DFT results

Compound  Symmetry  Theory  D(E) averaged from about 0.4 eV below to about 0.4 eV above E$_{F}$ [states/eV per atom]
NbW2MoSe8  Pmm2  r²SCAN+rVV10  0.264